Calculated properties

According to DFT-PBEsol, Ba3Si4 [P42/mnm] (under biaxial strain of +1.5% in the (110) plane, other dimensions fixed) has a strain-induced change in total energy of 3.359 meV atom⁻¹ and a mean in-plane stress σ∥ (positive = tensile) of 1.267 GPa.